1. Rh4Hf2MgLi (space group R-3m): r2SCAN meta-GGA resistivity times mean free path along worst axis 14.7 ×10⁻¹⁶ Ω m²
2. PtBa (space group P63/mmc): r2SCAN meta-GGA energy of formation -0.89 eV per atom